r²SCAN gives BaFe2PAs in I4mm (+1.5% uniaxial strain along [100], other dimensions held) a mean density of states in a window of roughly ±0.2 eV centred on EF of 0.554 states/eV per atom, an E_strain of 2.406 meV/atom and an applied uniaxial stress (σ > 0 for tension) of 2.709 GPa.
r²SCAN gives orthorhombic Ta2S5 in Cmmm, orthorhombic a mean density of states in a window of roughly ±0.2 eV centred on EF of 0.503 states/eV per atom.
r²SCAN gives tetragonal Ge5Sn in I-4m2, tetragonal a mean density of states in a window of roughly ±0.2 eV centred on EF of 0.016 states/eV per atom.
r²SCAN+rVV10 gives Fe2AlSi2 in P-3m1 a mean density of states in a window of roughly ±0.2 eV centred on EF of 0.849 states/eV per atom.